Computed values

Compound	Symmetry	Case	Method	Ionization energy [eV]
orthorhombic C6H2Cl4InN2S4	Cmcm	(010) surface, top layer 2 N, then 4 S and 2 Cl, from the bulk band edges	r2SCAN+rVV10	5.5
Ag2PdF4	I4/mmm	(101) surface, ending in AgF2 over Pd, from the bulk band edges	r2SCAN	6.5
tetragonal H6K2N3Na	P4_2/m	(100) surface, top layer half a layer of K, then 2 H, from the bulk band edges	HSE06	3.5
AgAlTeSe	Cc	(010) surface, ending in AgTe over AlSe, from the bulk band edges	HSE06	5.9
trigonal AlBaHSi	P3m1	(10-10) surface, top layer AlH, then Si, from the bulk band edges	r2SCAN	5.7
orthorhombic O4S3Sc4	Amm2	(100) surface, top layer half a layer of ScO, then S, from the bulk band edges	HSE06	5.8
monoclinic Ba3BiIrO9Ru	Cc	(110) surface, top layer half a layer of Ba2Bi2, then O, 2 O and 2 O, from the bulk band edges	r2SCAN	3.0
monoclinic AgBa2O8P2	C2/m	(100) surface, top layer half a layer of Ag, then O, from the bulk band edges	HSE06	6.9
dittmarite-type KMgPO4·H2O	-	(110) surface, top layer H, then O and O, from the bulk band edges	HSE06	7.1
tetragonal Ba7O24SrTi8	I4mm	(100) surface, top layer Ti8O16, then Ba7SrO8, from the bulk band edges	HSE06	7.3
orthorhombic GeO4Ti	Cmmm	(010) surface, top layer O, then TiGeO2, from the bulk band edges	r2SCAN	8.2
triclinic O24Sc7V9	P1	(010) surface, top layer O, then VO, from the bulk band edges	HSE06	4.8
rhombohedral As2CaIn2	R-3m	(10-11) surface, top layer half a layer of Ca, then As, from the bulk band edges	HSE06	3.1
Cs2S2O6	P63mc	(10-10) surface, ending in half a plane of Cs over O, from the bulk band edges	r2SCAN	5.9
tetragonal H2Mg	-	(110) surface, top layer H, then Mg2H2, from the bulk band edges	HSE06	7.3
monoclinic P6S18Zn4	C2/m	(111) surface, top layer half a layer of S, then S (out of ZnS), Zn (out of ZnS), PS, half a layer of S and S, from the bulk band edges	HSE06	6.5
triclinic CaFeLaO6Sb	P1	(1-11) surface, top layer half a layer of O, then FeSb, from the bulk band edges	r2SCAN+U	4.5
orthorhombic MgNiO3	Pnma	(100) surface, top layer 2 O, then Mg, from the bulk band edges	r2SCAN+U	7.1
Ba2GeSb4S10	P42/mbc	(101) surface, ending in half a plane of Ba over half a plane of S, half a plane of Ba and SbS, from the bulk band edges	r2SCAN+rVV10	4.8
α-Ga4GeO8	C2/m	(001) surface, ending in O over Ga, from the bulk band edges	HSE06	9.2
tetragonal Hf2N2O	I4/mmm	(100) surface, top layer Hf2N2O, then Hf2N2O, from the bulk band edges	HSE06	5.5
rhombohedral Bi2CaO6Pd	R3	(01-12) surface, top layer O, then O and 2 Bi, from the bulk band edges	r2SCAN	4.9
Cu2Ga2Te3Se	C2	(11-1) surface, ending in CuGaTeSe over GaTe, from the bulk band edges	r2SCAN+rVV10	4.9
rhombohedral Ca4F10Mn	R-3m	(01-15) surface, top layer 5 F, then Ca4Mn, from the bulk band edges	r2SCAN+U	6.5
Sc2MoO6	P42/mnm	(110) surface, ending in O over 2 O, from the bulk band edges	HSE06	8.0
Ga2SbAs	I-42d	(101) surface, ending in half a plane of Sb over Ga, from the bulk band edges	HSE06	4.7
monoclinic GeMgO8P2	C2/m	(10-1) surface, top layer O, then 3 O, from the bulk band edges	r2SCAN	8.8
orthorhombic Be2N3P	Cmc2_1	(010) surface, top layer Be2N3P, then Be2N3P, from the bulk band edges	HSE06	7.4
trigonal ordered Cd0.5Zn0.5Se	P3m1	(10-12) surface, top layer half a layer of Zn, then Se, from the bulk band edges	HSE06	6.4
Ca2Sn3O8	C2/m	(001) surface, ending in Ca over 2 O, from the bulk band edges	r2SCAN	5.9
monoclinic F5Sb	C2/c	(510) surface, top layer F (out of 5 F), then 2 F (out of 5 F), 3 F (out of 5 F), 2 Sb, 4 F (out of 5 F) and 5 F, from the bulk band edges	HSE06	12.2
Al5CuS8 thiospinel	-	(110) surface, top layer S (out of AlS2), then AlS (out of AlS2) and CuAl3S4, from the bulk band edges	HSE06	6.4